Computed values

Al4 As1 Ga3 P6 in R3m, neutral aluminum vacancy (site 4 of 4), 42-atom cell, from the pure elements by DFT-r2SCAN => E_f 5.4 eV
Br1 Mg1 Sb1 Se2 in C2/m by LAK (remark: doubtful: it includes the strain energy of another functional's geometry) => E_f -0.9 eV per atom
Zr5S2 in P-1, neutral Zr vacancy (3-fold site), 28-atom cell by DFT-HSE06 => density of states within about 0.4 eV of the Fermi energy 0.550 states/eV per atom
Sr4SnP in P4/mmm by MS-B86bl => density of states within about 0.2 eV of the Fermi energy 0.421 states/eV per atom
(100) Hf1 Sn1 Zr1 surface in P4/nmm, 8.2 Å film by DFT-r2SCAN => nearest-neighbor distance averaged over all atoms 2.944 Å, film thickness (nucleus to nucleus) 6.586 Å, minimum atomic pair distance r_min 2.885 Å
Al5 As6 In1 in P31m by DFT-PBEsol => B0 69 GPa
TiAl3-type Pd3In in I4/mmm, Mg substituting for In, 1 in 8 by DFT-HSE06 => energy of substitution 0.2 eV
(110) C6 Mo2 Ti3 W1 surface in C2/m, 8.6 Å film by optB88-vdW => WF 4.2 eV
(112̄0) As1 In4 P1 Sb2 surface in P3m1, 4.4 Å film by MACE-MPA-0 (machine-learned potential) => surface formation energy 0.3 J/m^2
TaAs (tantalum monoarsenide) in P6₃/mmc by DFT-PBEsol => volume per atom 17 Å3/atom
Mg3NiO4 in Cmmm, neutral Mg vacancy (site 1 of 2), 32-atom cell by DFT-HSE06 (remark: doubtful) => calculated largest energy gap near the Fermi level 1.747 eV
La1 Sb1 Te1 Y1 in R3m, lead atom occupying an antimony lattice site, 1 in 7 by DFT-r2SCAN => energy of substitution 1.2 eV
As1 Ba1 Pd1, thin (112̄0)-oriented layer, about 9 Å thick, with Co for the outermost Pd by DFT-r2SCAN => calculated band-gap energy 0.0 eV
(101̄0) V2 Zr1 surface in P6₃/mmc, 8.9 Å film by vdW-DF2 => WF 3.2 eV
thiogallate-type cadmium aluminum selenide, magnesium atom occupying an aluminum lattice site (site 1 of 2), 1 in 10 by DFT-r2SCAN => lattice constant a 5.796 Å, c 10.90 Å, average distance from the impurity site to the 4 nearest atoms 2.553 Å, volume change per atom 0.453 %
(001) As4 Si2 Sr3 surface in C2/c, 6.2 Å film by mBEEF => IP 4.5 eV
Al2 Au2 Cu3, thin (001)-oriented layer, about 13 Å thick (on the ordered crystal's own axes), with In for the outermost Al by DFT-PBEsol => nearest-neighbor distance averaged over all atoms 2.607 Å, z_max − z_min of the atomic positions 12.04 Å, minimum distance d_min from a substitution site to any atom in the rest of the slab 2.779 Å
Al4 In2 N3 P3 in Cm, selenium atom occupying a phosphorus lattice site (next to 2 Al and 2 In), 16.7% Se by r²SCAN+D4 => density of states within about 0.4 eV of the Fermi energy 0.134 states/eV per atom
ordered Sn₀.₂₅Si₀.₂₅Ge₀.₅ in P3m1, neutral silicon-on-germanium antisite (site 4 of 4), 32-atom cell by DFT-PBEsol => density of states within about 0.4 eV of the Fermi energy 0.198 states/eV per atom
Sc2NiAl8 in P4/mmm, Zr substituting for Sc, 1 in 8 by rev-vdW-DF2 => density of states within about 0.4 eV of the Fermi energy 0.330 states/eV per atom
Cs4IrSO3 in Cm by DFT-r2SCAN => calculated band-gap energy 0.6 eV
Al2 B1 In1 P4 in Amm2, beryllium atom occupying a boron lattice site, 1 in 4 by DFT-r2SCAN => lattice constant a 3.761 Å, unit-cell edge length b 7.714 Å, c 10.80 Å, average distance from the impurity site to the 4 nearest atoms 2.305 Å, volume change per atom 0.663 %
TaW6Mo in P4/mmm, Zr substituting for Ta, 1 in 4 by HISS => density of states within about 0.4 eV of the Fermi energy 0.273 states/eV per atom
Heusler NbRu₂Al, silicon atom occupying an aluminum lattice site, 1 in 8 by DFT-PBEsol => energy of substitution 0.2 eV